Sc3WN [Pm-3m], (100) surface / DFT (r2SCAN) / surface formation energy: 1.36 J/m2
ordered Al2Se0.5S2.5 [C2] / hybrid DFT (HSE06) / theoretical direct gap Eg^dir: 3.36 eV / bandgap calculated with spin–orbit coupling (SOC): 3.06 eV / crystallographic density Dx: 3.27 g/cm³ / energy above the convex hull of competing phases: 56 meV/atom
SrDyAlO4 [I4mm] / DFT (r2SCAN) / crystallographic density Dx: 6.87 g/cm³
Sn2Cu3Pd3 [P-6m2] / DFT (r2SCAN) / E_f: -0.24 eV per atom
magnesium carbodiimide [R-3m] / r²SCANh, of the electrons alone, at long wavelengths / birefringence Δn: 0.491 / n: 1.777
Pb3Sb4O9(10-10) surface [R3] / DFT (r2SCAN) / surface formation energy: 0.21 J/m2
ZnAu2SiTe4 [I-42m] / DFT (r2SCAN) / cell volume per atom: 29.4 Å3/atom
W3V [Fm-3m] / DFT (r2SCAN) / net spin moment: 0.00 μB per atom